Calculated properties

At the r2SCAN+rVV10 level, surface-hydroxylated m-ZrO2(001) having 7.5 bridging hydroxyls (OH) per nm² and then taking up 5.6 HCl/nm² (A = 1.07 nm² per surface cell) (remark: a rebuilt layer, which a real surface needn't reach) shows an initial mean Bader charge of surface O later bonded to 1 added H of -1.27 e, an avg. Bader partial charge, surface O carrying 1 added H, after modification of -1.28 e, a starting mean length of the surviving O–Zr back bonds at surface O to which 1 added H will be bonded of 2.090 Å and a final mean length of surviving O–Zr back bonds at surface O coordinated by 1 added H of 2.241 Å.
According to HSE06 at r2SCAN's lattice, a defect pair of interstitial N and a B atom occupying an Al lattice site in aluminum nitride (charge +3, Cs symmetry, local vibrational mode: the 3rd highest of 5, shared by the defect's N and B) (remark: the structure may be metastable in r2SCAN) has a harmonic frequency of 1258 cm⁻¹.
According to B2GP-PLYP-D3(BJ)//ωB97X-D3(BJ), gas-phase dissociative electron capture by [YCl3(py)] producing [YCl3]⁻ and neutral pyridine (py: pyridine) (remark: not checked against measurements) has a thermodynamic energy threshold E_thr at 0 K of 0.23 eV.
At the r2SCAN ΔSCF level, O on P's site next to interstitial H in zinc-blende GaP [F-43m] (charge +2, atom: P with 4 Ga at 2.31 to 2.42 Å, 2.8 Å from the defect) (remark: such values missed their lab check, which had only other elements; one k-point can split like atoms by about 0.3 eV) shows a P 2p core-level shift relative to the perfect crystal of 0.77 eV, an initial-state term of ΔE_B(P 2p) (defective minus perfect crystal) of 0.80 eV and a final-state term of the P 2p CLS (referenced to the defect-free bulk) of -0.03 eV.